According to PBEsol on HSE06 geometries, As replacing Zn (As$_\text{Zn}$) in ZnO (zinc(II) oxide) (charge +2, spin 1/2, about C3v symmetry, nucleus: O with 1 As at 1.86 Å and 3 Zn at 2.09 to 2.14 Å, 1.86 Å from the atom with the most spin, mean of 3 alike) (remark: this charge is never the stable one) has an isotropic hyperfine parameter a for ¹⁷O of -125 MHz, an electron–nuclear dipolar coupling constant T for ¹⁷O (A∥ = A$_{iso}$ + 2T) of -20.5 MHz, a ¹⁷O nuclear quadrupole coupling e²Qq/h of -5.33 MHz and a spin density integrated over the atom's Voronoi cell of 0.134 electrons. At the ωB97M-V//ωB97X-D3(BJ) level, gaseous IrOCl4 (name: tetrachlorooxoiridium) (remark: not checked against measurements) shows an adiabatic IE with rearrangement upon ionization of 10.04 eV, an EA_adiab of 4.78 eV and a VDE of the anion of 5.23 eV.